Computed values

[r2SCAN meta-GGA] Zr-Pt-In compound ZrPt2In7 (I4/mmm), neutral Vac_In, In-rich: formation energy E_f = 0.32 eV
[r²SCAN+U] Ti2VO4 (Fdd2), neutral V vacancy, V-rich: formation energy E_f = 0.58 eV